Simulation summary

Q: What does r²SCAN give for a neutral vacant indium site (VIn) in Ti$_6$PdIn intermetallic (Pm$\bar{3}$) (32-atom supercell, referenced to the pure elements)?
A: The formation enthalpy is 3.54 eV.

Q: What does PET-OMAD-S (machine-learned potential) give for Sr$_3$Cu$_2$Ga$_7$ intermetallic (C2/m)?
A: The K$_0$ is 56 GPa.

Q: What does r²SCAN give for the (010) surface of Sr$_3$Al$_2$Sn$_4$ intermetallic (C2/m) (6.8 Å thick film)?
A: The mean nearest-neighbour distance is 2.943 Å, the separation of the film's two opposite outermost atomic planes is 5.579 Å and the min. internuclear distance is 2.686 Å.

Experiment gives undoped Ga2S3 (Cc) a band gap of 3.2 eV.
Q: What does PBE0 give for gold on the gallium site (AuGa) (site 1 of 2) in α′-gallium(III) sulfide (Cc) (substituted fraction x = 1/24)?
A: The calculated width of the largest electronic gap close to E$_F$ is 2.285 eV.

Task: estimate the r2SCAN+rVV10 result for the (010) surface of V6Mo2Mn (C2/m) (8.5 Å film).
Answer: specific surface energy 3.12 J/m2

Task: estimate the r²SCAN result for arsenic on the germanium site (AsGe) in tungsten digermanide (WGe$_2$) (I4/mmm) (substituted fraction x = 1/18).
Answer: DOS near E$_F$ (about ±0.4 eV) 0.236 states/eV per atom

Q: What does GGA-PBEsol give for hafnium germanate (HfGeO$_4$) (I4$_1$/amd)?
A: The c$_{33}$ is 464.0 GPa, the c$_{44}$ is 92.22 GPa, the ν (Hill average) is 0.315, the longitudinal sound velocity v$_l$ (polycrystalline) is 6.686 km/s, the polycrystalline transverse sound velocity is 3.475 km/s and the Debye characteristic temperature from elastic data is 513.0 K.

Task: estimate the r²SCAN result for Au substituting for Fe (site 1 of 2) in FeNi2 (P-62m) (1 in 9).
Answer: lattice parameter along the a axis 6.879 Å, c-axis length 2.478 Å, mean distance between the dopant and its 11 nearest neighbours 2.529 Å and change in average atomic volume 2.418 %

Task: estimate the r²SCAN result for a thin film exposing the (10$\bar{1}$0) face of CaSn$_2$ intermetallic (roughly 12 Å in thickness, outermost Sn sites occupied by Pb).
Answer: DOS near E$_F$ (about ±0.2 eV) 0.353 states/eV per atom

Task: estimate the GGA-PBEsol result for Ni substituting for Cu (next to 6 Co and 6 Cu) in Co2Ag3Cu3 (R-3m) (8.33% Ni).
Answer: DOS near E$_F$ (about ±0.4 eV) 0.748 states/eV per atom, spin polarization near the Fermi level -57.22 % and maximum local spin moment 1.717 μB

Task: estimate the HSE06 result for bromine on the nitrogen site (BrN) in copper(I) tetracyanoborate (CuBC$_4$N$_4$) (P$\bar{4}$3m) (substituted fraction x = 1/16).
Answer: substitution energy 3.47 eV

Q: What does r²SCAN give for neutral antisite platinum on the nickel sublattice (PtNi) in Pt$_2$NiCu$_5$ intermetallic (Pbam) (32-atom simulation cell)?
A: The DOS near E$_F$ (about ±0.4 eV) is 0.642 states/eV per atom.

Task: estimate the GGA-PBEsol result for scandium cobalt titanium silicide (ScCoTiSi$_2$) (C2/m) (remark: without LO-TO splitting).
Answer: ω$_{max}$(Γ) 448 cm⁻¹

Q: What does r²SCAN give for MoRh intermetallic (P4/mmm)?
A: The DOS near E$_F$ (about ±0.2 eV) is 0.497 states/eV per atom and the average v$_F$ is 7.470 10⁵ m/s.

Task: estimate the GGA-PBEsol result for selenium on the iodine site (SeI) (site 1 of 3) in ordered Cs$_{0.2}$Rb$_{0.8}$I (Immm) (substituted fraction x = 1/15).
Answer: calculated width of the largest electronic gap close to E$_F$ 3.090 eV and calculated occupied-unoccupied gap 0.220 eV

Q: What does PET-OMat-S (machine-learned potential) give for Sc$_4$Rh$_2$NiGa intermetallic (R$\bar{3}$m)?
A: The formation energy per atom is -0.74 eV atom⁻¹.

Q: What does r²SCAN give for a neutral vacant phosphorus site (VP) (next to 2 Ga and 2 In) in InGa$_2$P$_2$Sb (Cm) (36-atom supercell, referenced to the pure elements) (remark: doubtful)?
A: The formation enthalpy is 2.92 eV.

Q: What does EV93 give for the (11$\bar{2}$0) surface of titanium vanadium nitride (TiVN) (P3m1) (8.7 Å thick film)?
A: The DOS near E$_F$ (about ±0.2 eV) is 0.601 states/eV per atom, the spin polarization near the Fermi level is 3.76 % and the maximum local spin moment is 0.754 μB.

Q: What does r2SCAN+SOC give for titanium on the zirconium site (TiZr) in ordered Hf$_{0.5}$Zr$_{0.5}$As$_{0.5}$P$_{0.5}$ (P6$_3$mc) (substituted fraction x = 1/8)?
A: The DOS near E$_F$ (about ±0.4 eV) is 0.277 states/eV per atom.

Q: What does PET-OMat-S (machine-learned potential) give for Ti$_2$NbSn intermetallic (Cmcm) (remark: without LO-TO splitting)?
A: The ω$_{max}$(Γ) is 276 cm⁻¹.

Q: What does HSE06 give for the (110) surface of Hf$_5$MnFe$_4$ intermetallic (P4/mmm) (6.6 Å thick film)?
A: The work function is 4.46 eV.

Task: estimate the PET-OMat-S+D3(BJ) (machine-learned potential) result for ordered Hf$_{0.5}$Zr$_{0.5}$SSe (P2$_1$/m).
Answer: formation energy per atom -1.51 eV atom⁻¹

Q: What does r²SCAN give for YCu4 (I4/mmm)?
A: The DOS near E$_F$ (about ±0.2 eV) is 0.405 states/eV per atom.

Task: estimate the MACE-MPA-0 (machine-learned potential) result for Se substituting for S (4-fold site) in YCuS2 (Pnma) (1 in 16).
Answer: substitution energy 0.41 eV

Q: What does HSE06 give for a thin film exposing the (001) face of Fe$_2$Pd$_8$Au intermetallic (around 12 Å in thickness, indices relative to the ordered structure's axes)?
A: The calculated energy band gap is 0.00 eV.

Task: estimate the GGA-PBEsol result for the (010) surface of hafnium cobalt silicide (HfCoSi) (Pnma) (3.8 Å thick film).
Answer: specific surface energy 2.65 J/m2

Task: estimate the PBEsol+DMFT result for CuAu-type NiPt.
Answer: largest screened d-shell local moment in the paramagnetic phase 0.305 μB and instantaneous d-shell moment (maximum over sites) 1.061 μB

Task: estimate the GGA-PBEsol result for the (110) surface of TiMo2Al (F-43m) (6.6 Å film).
Answer: DOS near E$_F$ (about ±0.2 eV) 0.819 states/eV per atom

Q: What does r²SCAN give for rhenium on the platinum site (RePt) in L12 PtNi$_3$ (substituted fraction x = 1/8)?
A: The substitution energy is 1.27 eV.

Q: What does LDA give for neutral antisite germanium on the yttrium sublattice (GeY) in yttrium germanide (YGe) (C2/c) (32-atom supercell, Ge-rich conditions) (remark: doubtful: it includes the strain energy of another functional's geometry)?
A: The formation enthalpy is 1.18 eV.

Q: What does HSE06 give for the (100) surface of LuVO$_3$ perovskite (11.1 Å thick film)?
A: The calculated energy band gap is 2.49 eV.

Q: What does LDA give for a sheet of Hf2PSe2 (R-3m) (2 layers) (remark: doubtful)?
A: The work function is 5.51 eV.